{"compound": "Mg₃AlB₈", "space_group": "P6/mmm", "method": "DFT-r2SCAN", "elastic constant C33 [GPa]": 338.0, "elastic constant C44 [GPa]": 67.64, "Poisson's ratio (Hill average)": 0.178, "longitudinal speed of sound in a polycrystal [km/s]": 11.13, "transverse speed of sound in a polycrystal [km/s]": 6.963, "elastic Debye temperature [K]": 1090}
{"compound": "CsZn₄BiAs₂", "space_group": "P4/mmm", "system": "at 1 GPa", "method": "DFT-HSE06", "lowest optical phonon at the zone centre (negative if imaginary) [cm⁻¹]": -39.08}
{"compound": "W2IrPt", "space_group": "Cmmm", "method": "DFT-r2SCAN", "remark": "without LO-TO splitting", "top optical phonon [cm⁻¹]": 198}
{"compound": "Ga4AsSb3", "space_group": "I-42m", "method": "B3PW91", "calculated smallest direct gap [eV]": 0.910, "experimental value": "GaAs0.25Sb0.75 (alloy, F-43m): band gap = 0.68 eV (polycrystal, 300 K, optical)"}